Q: What does r2SCAN+rVV10 with HSE06 band edges give for trigonal La₂O₃(0001)/α-GaGeTe(0001)?
A: The valence band offset (film relative to the substrate) is -1.22 eV and the conduction band offset (film relative to the substrate) is 3.25 eV.

Q: What does r2SCAN+rVV10 with HSE06 band edges give for rhombohedral Ga₂O₃(0001)/rhombohedral RhF₃(0001), coincidence cell 2?
A: The valence band offset (film relative to the substrate) is 0.113 eV and the conduction band offset (film relative to the substrate) is 1.54 eV.

Task: estimate the r2SCAN+rVV10 with HSE06 band edges result for apatite Ca₅P₃O₁₂F(11-20)/monoclinic HfO₂(10-1).
Answer: valence band offset (film relative to the substrate) -0.895 eV and conduction band offset (film relative to the substrate) 0.984 eV

Q: What does r2SCAN+rVV10 with HSE06 band edges give for tetragonal CuAlS₂(110)/tetragonal ZrO₂(100)?
A: The valence band offset (film relative to the substrate) is 3.66 eV and the conduction band offset (film relative to the substrate) is 1.11 eV.

Q: What does r2SCAN+rVV10 with HSE06 band edges give for cubic LiBr(110)/orthorhombic Rb₂PtS₂(013)?
A: The valence band offset (film relative to the substrate) is -2.40 eV and the conduction band offset (film relative to the substrate) is 1.32 eV.

Task: estimate the r2SCAN+rVV10 with HSE06 band edges result for cubic CdSe(110)/rhombohedral KErTe₂(10-14) (remark: 4f levels left out).
Answer: valence band offset (film relative to the substrate) -0.829 eV and conduction band offset (film relative to the substrate) -1.08 eV

Q: What does r2SCAN+rVV10 with HSE06 band edges give for cubic CaO(100)/rhombohedral Th₃N₄(01-15)?
A: The valence band offset (film relative to the substrate) is -2.27 eV and the conduction band offset (film relative to the substrate) is 0.803 eV.

Q: What does r2SCAN+rVV10 with HSE06 band edges give for cubic RbCaF₃(100)/orthorhombic BaTiO₃(100)?
A: The valence band offset (film relative to the substrate) is -2.41 eV and the conduction band offset (film relative to the substrate) is 2.79 eV.

Task: estimate the r2SCAN+rVV10 with HSE06 band edges result for orthorhombic CaCl₂(110)/cubic Si(100).
Answer: valence band offset (film relative to the substrate) -3.64 eV and conduction band offset (film relative to the substrate) 2.28 eV

Q: What does r2SCAN+rVV10 with HSE06 band edges give for P2/c ZnWO4(010) on P63/mmc BaNiO3(11-20)?
A: The valence band offset (film relative to the substrate) is 0.0389 eV and the conduction band offset (film relative to the substrate) is 1.19 eV.

Q: What does r2SCAN+rVV10 with HSE06 band edges give for I41/amd ScVO4(100) on I4/mmm XeF2(110)?
A: The valence band offset (film relative to the substrate) is -0.0999 eV and the conduction band offset (film relative to the substrate) is 0.160 eV.

Q: What does r2SCAN+rVV10 with HSE06 band edges give for cubic CaS(100)/hexagonal SrIn₂P₂(10-12)?
A: The valence band offset (film relative to the substrate) is -2.63 eV and the conduction band offset (film relative to the substrate) is -0.242 eV.

Q: What does r2SCAN+rVV10 with HSE06 band edges give for scheelite-type CaZnF₄(112)/rhombohedral SrNiF₆(10-10)?
A: The valence band offset (film relative to the substrate) is 1.11 eV and the conduction band offset (film relative to the substrate) is 5.10 eV.

Q: What does r2SCAN+rVV10 with HSE06 band edges give for F-43m GaAs(110) on F-43m BeTe(110)?
A: The valence band offset (film relative to the substrate) is 0.344 eV and the conduction band offset (film relative to the substrate) is -0.733 eV.

Q: What does r2SCAN+rVV10 with HSE06 band edges give for tetragonal BaWO₄(101)/chalcopyrite CuBS₂(101)?
A: The valence band offset (film relative to the substrate) is -2.77 eV and the conduction band offset (film relative to the substrate) is 0.712 eV.

Q: What does r2SCAN+rVV10 with HSE06 band edges give for tetragonal Ba₂OTe(001)/SiO₂(001) (P4₁2₁2)?
A: The valence band offset (film relative to the substrate) is 3.61 eV and the conduction band offset (film relative to the substrate) is -1.53 eV.

Task: estimate the r2SCAN+rVV10 with HSE06 band edges result for cubic Li₂S(110)/tetragonal BaTiO₃(110).
Answer: valence band offset (film relative to the substrate) 1.98 eV and conduction band offset (film relative to the substrate) 3.02 eV

Task: estimate the r2SCAN+rVV10 with HSE06 band edges result for Fm-3m BaSe(100) on P63/m LaBr3(11-20).
Answer: valence band offset (film relative to the substrate) 2.97 eV and conduction band offset (film relative to the substrate) 1.23 eV

Task: estimate the r2SCAN+rVV10 with HSE06 band edges result for cubic K₂O(110)/cubic CdTe(110).
Answer: valence band offset (film relative to the substrate) -0.969 eV and conduction band offset (film relative to the substrate) 0.955 eV

Task: estimate the r2SCAN+rVV10 with HSE06 band edges result for cubic LiBr(100)/tetragonal SrTiN₂(001), coincidence cell 2.
Answer: valence band offset (film relative to the substrate) -3.10 eV and conduction band offset (film relative to the substrate) 1.12 eV

Task: estimate the r2SCAN+rVV10 with HSE06 band edges result for cubic KMgF₃(100)/tetragonal Sr₂TiO₄(001).
Answer: valence band offset (film relative to the substrate) -3.61 eV and conduction band offset (film relative to the substrate) 2.65 eV

Task: estimate the r2SCAN+rVV10 with HSE06 band edges result for cubic Li₂Se(111)/hexagonal Na₃P(0001).
Answer: valence band offset (film relative to the substrate) -1.19 eV and conduction band offset (film relative to the substrate) 1.33 eV

Q: What does r2SCAN+rVV10 with HSE06 band edges give for hexagonal CdSe(10-10)/monoclinic ScTaO₄(11-1)?
A: The valence band offset (film relative to the substrate) is 2.66 eV and the conduction band offset (film relative to the substrate) is -1.67 eV.

Task: estimate the r2SCAN+rVV10 with HSE06 band edges result for antifluorite Li₂O(111)/antifluorite Na₂Te(111).
Answer: valence band offset (film relative to the substrate) -1.20 eV and conduction band offset (film relative to the substrate) 2.75 eV

Task: estimate the r2SCAN+rVV10 with HSE06 band edges result for cubic NaCl(110)/perovskite GdScO₃(100) (remark: 4f levels left out).
Answer: valence band offset (film relative to the substrate) -1.88 eV and conduction band offset (film relative to the substrate) -1.48 eV

Q: What does r2SCAN+rVV10 with HSE06 band edges give for C2/c Nb2O5(001) on Pmc21 ScAlN2(010) [wurtzite (10-10)]?
A: The valence band offset (film relative to the substrate) is -1.20 eV and the conduction band offset (film relative to the substrate) is -1.30 eV.

Q: What does r2SCAN+rVV10 with HSE06 band edges give for Fm-3m SrTe(100) on Fm-3m RbBr(100)?
A: The valence band offset (film relative to the substrate) is 3.06 eV and the conduction band offset (film relative to the substrate) is -0.107 eV.

Q: What does r2SCAN+rVV10 with HSE06 band edges give for monoclinic SrGeO₃(10-1)/cubic BeS(100)?
A: The valence band offset (film relative to the substrate) is -1.31 eV and the conduction band offset (film relative to the substrate) is -0.119 eV.

Q: What does r2SCAN+rVV10 with HSE06 band edges give for SiO₂(001) (P4₁2₁2)/orthorhombic P₂O₅(100), coincidence cell 2?
A: The valence band offset (film relative to the substrate) is -0.781 eV and the conduction band offset (film relative to the substrate) is -0.833 eV.

Task: estimate the r2SCAN+rVV10 with HSE06 band edges result for cubic CdF₂(110)/monoclinic ZrS₃(001).
Answer: valence band offset (film relative to the substrate) -1.74 eV and conduction band offset (film relative to the substrate) 1.51 eV

Task: estimate the r2SCAN+rVV10 with HSE06 band edges result for tetragonal MgF₂(100)/cubic ZrO₂(111).
Answer: valence band offset (film relative to the substrate) -3.20 eV and conduction band offset (film relative to the substrate) 1.43 eV

Task: estimate the r2SCAN+rVV10 with HSE06 band edges result for hexagonal BN(0001)/cubic PbTe(100).
Answer: valence band offset (film relative to the substrate) -2.43 eV and conduction band offset (film relative to the substrate) 2.70 eV